First-principles data

Crystal	Case	Theory	Remark	Result
clean Cu(100) single-crystal surface	ordered monolayer of the alcohol C8H18O (R-OH → RO* + ½ H2, R = octyl)	optB88-vdW on rev-vdW-DF2 geometries	not checked against measurements; a small difference, which magnifies errors	energy change per molecule added on taking the packing density from 3.94 to 4.51 per nm² (negative if energy is released) -1.6 eV; energy change per molecule added on taking the packing density from 4.51 to 5.26 per nm² (negative if energy is released) -1.5 eV
bare Rh(111)	ordered monolayer of the carboxylic acid C12H24O2 (R-COOH → RCOO* + ½ H2, R = undecyl)	rev-vdW-DF2	not checked against measurements; a small difference, which magnifies errors	energy change per molecule added on taking the packing density from 4.02 to 4.60 per nm² (negative if energy is released) -1.6 eV; energy change per molecule added on taking the packing density from 4.60 to 5.36 per nm² (negative if energy is released) -1.5 eV
clean Ru(0001) single-crystal surface	ordered monolayer of the alkyne C12H5F17 (R-C≡CH → RCC* + ½ H2, R = 1H,1H,2H,2H-perfluorodecyl)	BEEF-vdW on rev-vdW-DF2 geometries	not checked against measurements; a small difference, which magnifies errors	energy change per molecule added on taking the packing density from 2.27 to 2.65 per nm² (negative if energy is released) -3.6 eV; energy change per molecule added on taking the packing density from 2.65 to 3.17 per nm² (negative if energy is released) -3.1 eV
clean Au(111) single-crystal surface	ordered monolayer of the carboxylic acid C7HF5O2 (R-COOH → RCOO* + ½ H2, R = pentafluorophenyl)	rev-vdW-DF2	not checked against measurements; without the herringbone reconstruction; a small difference, which magnifies errors	energy change per molecule added on taking the packing density from 2.75 to 3.43 per nm² (negative if energy is released) -0.8 eV; energy change per molecule added on taking the packing density from 3.43 to 3.92 per nm² (negative if energy is released) -0.8 eV
clean W(110) single-crystal surface	ordered monolayer of the carboxylic acid C7H5F9O2 (R-COOH → RCOO* + ½ H2, R = 1H,1H,2H,2H-perfluorohexyl)	r²SCAN+rVV10 on rev-vdW-DF2 geometries	not checked against measurements; a small difference, which magnifies errors; at one density or more, a carboxylate has bent over, and binds through its carbon too	energy change per molecule added on taking the packing density from 2.36 to 2.83 per nm² (negative if energy is released) -1.9 eV; energy change per molecule added on taking the packing density from 2.83 to 3.54 per nm² (negative if energy is released) -3.3 eV
bare Ta(110)	ordered monolayer of the phosphonic acid C12H11O3P (R-PO(OH)2 → RPO3H* + ½ H2, R = biphenyl-4-yl)	BEEF-vdW on rev-vdW-DF2 geometries	not checked against measurements; a small difference, which magnifies errors; at one density or more, a proton has passed between the heads, so the equation gives their average form	energy change per molecule added on taking the packing density from 4.35 to 5.21 per nm² (negative if energy is released) 2.1 eV
clean Ti(0001) single-crystal surface	ordered monolayer of the phosphonic acid C8H19O3P (R-PO(OH)2 → RPO3H* + ½ H2, R = octyl)	optB88-vdW on rev-vdW-DF2 geometries	not checked against measurements; r2SCAN+rVV10's magnetism here may be an artefact; a small difference, which magnifies errors; at one density or more, without spin, though the layer may be magnetic; at one density or more, a packing with broken molecules is lower, so the layer may not last	energy change per molecule added on taking the packing density from 3.85 to 4.49 per nm² (negative if energy is released) -5.3 eV
adsorbate-free NiAl(110)	ordered monolayer of the carboxylic acid C13H10O2 (R-COOH → RCOO* + ½ H2, R = biphenyl-4-yl)	optB88-vdW on rev-vdW-DF2 geometries	not checked against measurements; a small difference, which magnifies errors	energy change per molecule added on taking the packing density from 3.46 to 4.33 per nm² (negative if energy is released) -3.3 eV
bare monoclinic HfO2(001)	ordered monolayer of the carboxylic acid C7HF5O2 (R-COOH → RCOO* + H*, R = pentafluorophenyl, H* on a surface anion)	r²SCAN+rVV10 on rev-vdW-DF2 geometries	not checked against measurements; the surface may rebuild to a lower form; a small difference, which magnifies errors; at one density or more, includes a rearrangement of the surface	energy change per molecule added on taking the packing density from 2.53 to 3.79 per nm² (negative if energy is released) -2.7 eV
clean (1̄11) surface of monoclinic ZrO₂	ordered monolayer of the thiol C6HF5S (R-SH → RS* + H*, R = pentafluorophenyl, H* on a surface anion)	rev-vdW-DF2	not checked against measurements; a small difference, which magnifies errors	energy change per molecule added on taking the packing density from 2.25 to 3.38 per nm² (negative if energy is released) -0.7 eV
hydroxylated wurtzite ZnO(0001), with 5.6 bridging OH per nm²	ordered monolayer of the aminosilane C14H16F17NSi (O-H* + R-SiMe2(NMe2) → O-SiMe2R* + HNMe2, R = 1H,1H,2H,2H-perfluorodecyl)	r²SCAN+rVV10 on rev-vdW-DF2 geometries	not checked against measurements; the polar slab has an unscreened field; a small difference, which magnifies errors	energy change per molecule added on taking the packing density from 2.22 to 2.77 per nm² (negative if energy is released) -2.0 eV
adsorbate-free AlN(101̄0)	ordered monolayer of the carboxylic acid C12H24O2 (R-COOH → RCOO* + H*, R = undecyl, H* on a surface anion)	BEEF-vdW on rev-vdW-DF2 geometries	not checked against measurements; a small difference, which magnifies errors	energy change per molecule added on taking the packing density from 2.59 to 3.24 per nm² (negative if energy is released) -5.2 eV; energy change per molecule added on taking the packing density from 3.24 to 4.32 per nm² (negative if energy is released) -3.2 eV
unpassivated (010) face of β-Ga₂O₃	ordered monolayer of the phosphonic acid C12H27O3P (R-PO(OH)2 → RPO3H* + H*, R = dodecyl, H* on a surface anion)	r²SCAN+rVV10 on rev-vdW-DF2 geometries	not checked against measurements; the uncoated surface has a lower, rebuilt form; a small difference, which magnifies errors; at one density or more, protons moved, so the layer isn't quite the equation's product; at one density or more, includes a rearrangement of the surface	energy change per molecule added on taking the packing density from 1.46 to 2.91 per nm² (negative if energy is released) -4.7 eV; energy change per molecule added on taking the packing density from 2.91 to 4.37 per nm² (negative if energy is released) -3.3 eV
clean Ag(111) single-crystal surface	ordered monolayer of the thiol C11H24OS (R-SH → RS* + ½ H2, R = 11-hydroxyundecyl)	BEEF-vdW on rev-vdW-DF2 geometries	not checked against measurements; without the metal adatoms that real thiolates bind; a small difference, which magnifies errors	energy change per molecule added on taking the packing density from 3.97 to 4.63 per nm² (negative if energy is released) -1.4 eV; energy change per molecule added on taking the packing density from 4.63 to 5.56 per nm² (negative if energy is released) -0.7 eV
bare TiN(100)	ordered monolayer of the sulfonic acid C8H18O3S (R-SO3H → RSO3* + ½ H2, R = octyl)	optB88-vdW on rev-vdW-DF2 geometries	not checked against measurements; a small difference, which magnifies errors	energy change per molecule added on taking the packing density from 3.20 to 3.74 per nm² (negative if energy is released) -3.2 eV; energy change per molecule added on taking the packing density from 3.74 to 4.48 per nm² (negative if energy is released) -3.9 eV
clean Ir(111) single-crystal surface	ordered monolayer of the thiol C6H5F9S (R-SH → RS* + ½ H2, R = 1H,1H,2H,2H-perfluorohexyl)	r²SCAN+rVV10 on rev-vdW-DF2 geometries	not checked against measurements; a thicker slab probably binds a little more strongly; a small difference, which magnifies errors	energy change per molecule added on taking the packing density from 2.24 to 2.62 per nm² (negative if energy is released) -2.6 eV; energy change per molecule added on taking the packing density from 2.62 to 3.14 per nm² (negative if energy is released) -2.3 eV
bare rutile TiO2(110)	ordered monolayer of the thiol C11H24OS (R-SH → RS* + H*, R = 11-hydroxyundecyl, H* on a surface anion)	BEEF-vdW on rev-vdW-DF2 geometries	not checked against measurements; sensitive to the slab's thickness; a small difference, which magnifies errors; at one density or more, protons moved, so the layer isn't quite the equation's product	energy change per molecule added on taking the packing density from 2.61 to 3.49 per nm² (negative if energy is released) -0.7 eV
bare rutile SnO₂(110)	ordered monolayer of the carboxylic acid C9H18O2 (R-COOH → RCOO* + H*, R = octyl, H* on a surface anion)	optB88-vdW on rev-vdW-DF2 geometries	not checked against measurements; sensitive to the slab's thickness; a small difference, which magnifies errors; at one density or more, not every molecule is bonded to the surface; at one density or more, protons moved, so the layer isn't quite the equation's product	energy change per molecule added on taking the packing density from 3.11 to 4.66 per nm² (negative if energy is released) -1.8 eV
bare tetragonal SrTiO3(001), SrO-ended	ordered monolayer of the sulfonic acid C6H6O3S (R-SO3H → RSO3* + H*, R = phenyl, H* on a surface anion)	BEEF-vdW on rev-vdW-DF2 geometries	not checked against measurements; a small difference, which magnifies errors	energy change per molecule added on taking the packing density from 2.20 to 3.30 per nm² (negative if energy is released) -2.9 eV
adsorbate-free RuO₂(110)	ordered monolayer of the sulfonic acid C12H26O3S (R-SO3H → RSO3* + H*, R = dodecyl, H* on a surface anion)	rev-vdW-DF2	not checked against measurements; r2SCAN+rVV10's magnetism here may be an artefact; a small difference, which magnifies errors; at one density or more, without spin, though the layer may be magnetic	energy change per molecule added on taking the packing density from 2.55 to 3.40 per nm² (negative if energy is released) -1.9 eV
adsorbate-free RuAl(110)	ordered monolayer of the carboxylic acid C7H6O2 (R-COOH → RCOO* + ½ H2, R = phenyl)	BEEF-vdW on rev-vdW-DF2 geometries	not checked against measurements; r2SCAN+rVV10's magnetism here may be an artefact; a small difference, which magnifies errors; at one density or more, a carboxylate has bent over, and binds through its carbon too; at one density or more, a ring has leant over, and binds through its carbons	energy change per molecule added on taking the packing density from 3.19 to 3.99 per nm² (negative if energy is released) -2.9 eV
bare Pt(111)	ordered monolayer of the phosphonic acid C6H2F5O3P (R-PO(OH)2 → RPO3H* + ½ H2, R = pentafluorophenyl)	rev-vdW-DF2	not checked against measurements; a small difference, which magnifies errors; at one density or more, includes a rearrangement of the surface	energy change per molecule added on taking the packing density from 3.00 to 3.75 per nm² (negative if energy is released) -1.8 eV; energy change per molecule added on taking the packing density from 3.75 to 4.28 per nm² (negative if energy is released) -0.6 eV
bare rutile GeO₂(110)	ordered monolayer of the phosphonic acid C6H7O3P (R-PO(OH)2 → RPO3H* + H*, R = phenyl, H* on a surface anion)	BEEF-vdW on rev-vdW-DF2 geometries	not checked against measurements; sensitive to the slab's thickness; a small difference, which magnifies errors; at one density or more, a proton has passed between the heads, so the equation gives their average form	energy change per molecule added on taking the packing density from 2.80 to 3.74 per nm² (negative if energy is released) -0.7 eV
adsorbate-free ZrN(100)	ordered monolayer of the carboxylic acid C5H10O2 (R-COOH → RCOO* + ½ H2, R = butyl)	rev-vdW-DF2	not checked against measurements; a small difference, which magnifies errors	energy change per molecule added on taking the packing density from 3.18 to 3.82 per nm² (negative if energy is released) -2.8 eV; energy change per molecule added on taking the packing density from 3.82 to 4.77 per nm² (negative if energy is released) -3.1 eV